Computed values

formula, symmetry, case, functional, remark, surface energy per unit area [J/m²], experimental value
SiC (carborundum), P6₃/mmc, "(112̄0) slab, thickness t = 4.3 Å", non-SCC DFTB (tight binding), -, 1.61, SiC (phase not stated): mean surface energy = 2.8 J/m² (ceramic)
Cd2ZnS3, P3m1, "(11-20) surface, 6.1 Å film", MACE-MPA-0 (machine-learned potential), -, 0.36, -
K₂HgO₂(110) slab, I4/mmm, thickness t = 8.3 Å, TPSS, doubtful: it includes the strain energy of another functional's geometry, 0.12, -
Tl3AsSe3, R3m, "(11-20) surface, 4.9 Å film", WC, doubtful: it includes the strain energy of another functional's geometry, 0.27, -
WMoO₅(010) slab, Amm2, thickness t = 3.7 Å, PBEsol, -, 0.61, -
GeSn₂N₄(010) slab, P2₁/m, thickness t = 6.6 Å, MACE-MPA-0 (machine-learned potential), -, 1.30, -
MoP (molybdenum monophosphide), P6̄m2, "(112̄0) slab, thickness t = 11.2 Å", PBEsol, -, 2.71, -
Li₂AgSn(110) slab, Fm3̄m, thickness t = 4.5 Å, LDA, -, 0.64, -